crystal  space group  system  method  remark  valence band maximum below the vacuum level [eV]
AgBiOS (102)  P4/nmm  -  r²SCAN+rVV10  -  4.61
PbCu2SiS4  P3221  (10-10) surface  r²SCAN  -  4.93
GdSbBr6 (001)  C2  -  r²SCAN+rVV10  -  6.95
Ba2AuScO4 (110)  P4/mmm  -  r²SCAN  -  4.82
SrPrCuSe3 (101)  Pnma  -  r²SCAN+rVV10  4f levels left out  4.90
MoSeS (0001)  P-3m1  -  r²SCAN+rVV10  -  4.86
orthorhombic CaZrO3 (201)  Pnma  -  r²SCAN  -  4.21
Gd2O2(CO3)  Cmcm  (110) surface  r²SCAN  -  6.51
Sr2HfS4  Pbca  (001) surface  r²SCAN  -  4.86
SbF5  C2/c  (100) surface  r²SCAN+rVV10  -  10.99
rhombohedral LaAlO3  R-3c  (10-14) surface  r²SCAN+rVV10  -  6.51
AgZnGaSe3  C222  (011) surface  r²SCAN+rVV10  -  5.84